{"formula": "monoclinic ZrO2", "sg": "P21/c", "case": "C on O's site next to Nb on Zr's site, charge +3, at a 3-fold site of O, C1 symmetry", "xc": "RPBE at r2SCAN's lattice", "average distance between the defect C atom and 2 neighboring O atoms [Å]": 1.496}